DFT results

crystal & symmetry & method & remark & heat of formation [eV per atom] \\
\hline
platinum zinc gallium silicide Pt2Zn4GaSi & P-6 & DFT-HSE06 & doubtful: it includes the strain energy of another functional's geometry & -0.51 \\